Compound, Symmetry, Functional, Result
Zr₇PS₁₂, R-3, r2SCAN, ε2^inter(3 eV) 9.5; ε2^inter(5 eV) 5.5
CaThH₄, P4/mmm, r2SCAN, average Bader volume of Ca 13.6 Å^3; average Bader volume of Th 26.2 Å^3; average Bader volume of H 10.0 Å^3
CuAuGa₂Te₄, I-4, r2SCAN+rVV10 shifted to the HSE06 gap, refractive index for 589 nm light polarised normal to the c axis 4.39; refractive index for 589 nm light polarised parallel to the c-axis 4.24
AgCuF₃, Pbam, r2SCAN+U, average Bader volume of Ag 18.3 Å^3; average Bader volume of Cu 8.6 Å^3; average Bader volume of F 11.8 Å^3
SbP, C2, r2SCAN+rVV10, cell volume per atom 27.1 Å³ per atom
Mn(NH₃)₂F₂, C2/m, r2SCAN+U+rVV10, electron effective mass m* 0.52 m_0
Cs2KScAt6, Fm-3m, r2SCAN+SOC, magnitude of the valence-band spin splitting 0.00 meV; k-linear spin-splitting coefficient of the valence band 0.00 eV Å; conduction band spin-splitting energy 0.00 meV; conduction-band spin-splitting coefficient α 0.00 eV Å
Y₂Br₅, P2₁/m, r2SCAN+rVV10, mdh* 8.9 m_0; valence band effective density of states Nv at 300 K 6.6e+20 cm⁻³; separation of the two highest valence bands in the VBM spin channel 0.00 eV
Cs₂VCl₄F₂, C2/m, r2SCAN+U+rVV10 shifted to the HSE06 gap, direct absorption onset at α = 1 μm⁻¹ 3.59 eV; calculated absorption onset energy minus bandgap 0.50 eV; direct absorption onset at α = 10 μm⁻¹ 3.89 eV; direct absorption coefficient at 589 nm 0.00 per μm; photovoltaic efficiency limit of a 0.5 μm film from direct optical transitions 1.5 %
C2H6KN4O4P, Fdd2, r2SCAN+rVV10 shifted to the HSE06 gap, RI at 589 nm (along a) 1.65; refractive index at 589 nm for light polarized along b 1.70; refractive index for 589 nm light polarised parallel to the c-axis 1.58
Cs3LiIrO4, C2/c, r2SCAN, cell volume per atom 20.6 Å³ per atom
Fr2NbOF5, I4mm, r2SCAN, calculated bandgap 5.02 eV
BaYbZn2Sn2, P-3m1, r2SCAN, barium 5p occupation number per atom 6.0; centre of gravity of the occupied Ba 5p states with respect to the Fermi energy -14.11 eV; ytterbium 5d occupation number per atom 2.3; centre of gravity of the occupied Yb 5d states with respect to the Fermi energy -3.68 eV; ytterbium 4f occupation number per atom 13.8; centre of gravity of the occupied Yb 4f states with respect to the Fermi energy -0.32 eV
Ba₂NiRhIn₆, R-3m, r2SCAN, shear modulus 30.2 GPa; Young's modulus of elasticity 77.6 GPa; Poisson's ratio σ 0.28; D_calc 6.98 g/cm^3; bulk modulus of elasticity 59.7 GPa; universal elastic anisotropy (AU) 1.3
Mn₂Ta₉S₆, P-62m, r2SCAN, manganese 3d occupation number per atom 5.9; centre of gravity of the occupied Mn 3d states with respect to the Fermi energy -2.14 eV; tantalum 5d occupation number per atom 4.0; centre of gravity of the occupied Ta 5d states with respect to the Fermi energy -3.03 eV; sulfur 3p occupation number per atom 4.4; centre of gravity of the occupied S 3p states with respect to the Fermi energy -5.12 eV
LiNi2O4, Imma, HSE06, maximum magnitude of the atomic-sphere moment μ(Ni) 0.86 μ_B